First-principles data

Calculations on Sn5Si2C (P3m1) (at 4 GPa) with HSE yield a mean density of states in a window of roughly ±0.2 eV centred on EF of 0.141 states/eV per atom. Calculations on PtLaTe (P-6m2, #187) with LDA yield a mean density of states in a window of roughly ±0.2 eV centred on EF of 0.798 states/eV per atom and an average Fermi velocity of 3.347 10⁵ m/s. Calculations on PdZrF6 (R-3) with EV93 yield a mean density of states in a window of roughly ±0.2 eV centred on EF of 0.898 states/eV per atom. Calculations on Cu2Mg3 (P-3m1, #164) with SCAN yield a mean density of states in a window of roughly ±0.2 eV centred on EF of 0.442 states/eV per atom. With GAM, we obtain for ordered Sn0.5Ge0.5 (R-3m, #166) (+2% biaxial strain parallel to (0001), zero out-of-plane strain) a mean density of states in a window of roughly ±0.2 eV centred on EF of 0.211 states/eV per atom, an average Fermi velocity of 4.536 10⁵ m/s, a ΔE vs. the undeformed cell of 5.908 meV per atom and a direction-averaged in-plane stress σip (positive for tension) of 1.521 GPa. Calculations on Rh2LaSi2N (I4/mmm, #139) ((100)-plane biaxial strain: +4.5%) with HSE yield a mean density of states in a window of roughly ±0.2 eV centred on EF of 0.318 states/eV per atom, a ΔE vs. the undeformed cell of 51.38 meV per atom and a direction-averaged in-plane stress σip (positive for tension) of 11.01 GPa. Calculations on SnAg2BeTe4 (I-42m, #121) (+0.75% [100]/[001] shear strain) with GGA-PBEsol yield a mean density of states in a window of roughly ±0.2 eV centred on EF of 0.199 states/eV per atom, a ΔE vs. the undeformed cell of 0.118 meV per atom and a tangential stress of 0.171 GPa. With mBEEF, we obtain for WC-type MoP a mean density of states in a window of roughly ±0.2 eV centred on EF of 0.377 states/eV per atom, an average Fermi velocity of 6.302 10⁵ m/s, a direction-averaged ωp of 5.487 eV, an in-plane Drude plasma frequency of 5.172 eV, an intraband plasma energy for polarisation parallel to the c axis of 6.069 eV and a ρ0λ averaged over transport directions of 11.40 10⁻¹⁶ Ω m². Calculations on GaTaY (P4/nmm, #129) (constrained to the ScTaGa lattice) with TM yield a mean density of states in a window of roughly ±0.2 eV centred on EF of 0.820 states/eV per atom. Calculations on Al2NiCo2 (R3m, #160) with AM05 yield a mean density of states in a window of roughly ±0.2 eV centred on EF of 1.048 states/eV per atom, a spin polarisation in the vicinity of the Fermi level of -60.24 % and a maximum site-projected spin moment of 1.050 Bohr magnetons. Calculations on InSr3O (Pm-3m, #221) ((001)-plane biaxial strain: -1%) with r²SCAN yield a mean density of states in a window of roughly ±0.2 eV centred on EF of 0.830 states/eV per atom, a direction-averaged ωp of 3.036 eV, an in-plane Drude plasma frequency of 3.123 eV, an intraband plasma energy for polarisation parallel to the c axis of 2.854 eV, a ρ0λ averaged over transport directions of 22.09 10⁻¹⁶ Ω m² and an ab-plane ρ × λ of 20.33 10⁻¹⁶ Ω m². Calculations on AlIr (P3m1, #156) (constrained to the NiAl lattice) with OFR2 yield a mean density of states in a window of roughly ±0.2 eV centred on EF of 0.514 states/eV per atom.